DFT results

## orthorhombic Zr6GeN2Te (Pmmn)
DFT (PBEsol) results
density: 7.54 g/cm³
energy above competing phases: 3 meV/atom
states at Fermi level: 0.34 per eV per atom

## monoclinic WTe3O12 (P21), no spin
r2SCAN+rVV10 results
density: 6.39 g/cm³
cohesive energy: 4.41 eV/atom

## orthorhombic ScGe4 (Cmcm), no spin
r2SCAN meta-GGA results
density: 6.00 g/cm³
cohesive energy: 4.10 eV/atom
states at Fermi level: 0.359 per eV per atom

## tetragonal Ni8Nb (I4/mmm)
DFT (PBEsol) results
density: 9.41 g/cm³
states at Fermi level: 1.23 per eV per atom

## Li5Ho6CuO12 (P21/m)
r2SCAN meta-GGA results
density: 7.19 g/cm³

## trigonal PtGe2Te2I2Cl2 (P-3m1)
rev-vdW-DF2 results
density: 5.80 g/cm³
energy above competing phases: 39 meV/atom

## tetragonal AlNi4Fe (P4/mmm)
r2SCAN meta-GGA results
density: 7.97 g/cm³
energy above competing phases: 17 meV/atom
cohesive energy: 4.77 eV/atom
states at Fermi level: 0.58 per eV per atom

## Ta3Nb4N8 (P-6m2)
r2SCAN meta-GGA results
density: 10.61 g/cm³
energy above competing phases: 153 meV/atom
cohesive energy: 7.03 eV/atom
states at Fermi level: 0.31 per eV per atom

## monoclinic Co3TlS5 (C2/m)
r2SCAN meta-GGA results
density: 5.96 g/cm³
energy above competing phases: 31 meV/atom
cohesive energy: 3.92 eV/atom

## rhombohedral Au2Zr3C2 (R-3m)
r2SCAN meta-GGA results
density: 10.09 g/cm³
cohesive energy: 6.41 eV/atom
states at Fermi level: 0.27 per eV per atom

## K2VO3 (Cmce)
r2SCAN meta-GGA results
density: 2.83 g/cm³
energy above competing phases: 39 meV/atom
cohesive energy: 4.79 eV/atom

## triclinic V11Se16 (P-1)
DFT (PBEsol) results
density: 6.44 g/cm³
energy above competing phases: 2 meV/atom
states at Fermi level: 0.65 per eV per atom

## monoclinic Nd3Si6N11 (P21/c)
r2SCAN meta-GGA results
density: 5.13 g/cm³
energy above competing phases: 42 meV/atom

## tetragonal ZnNa2SiSe4 (I-42m)
r2SCAN+rVV10 results
density: 4.26 g/cm³
energy above competing phases: 25 meV/atom
cohesive energy: 3.38 eV/atom

## triclinic Cu6TeS2 (P1)
r2SCAN+rVV10 results
density: 6.51 g/cm³
cohesive energy: 3.80 eV/atom

## tetragonal TaKAs2 (P-4m2)
r2SCAN+rVV10 results
density: 4.82 g/cm³
energy above competing phases: 453 meV/atom
cohesive energy: 4.02 eV/atom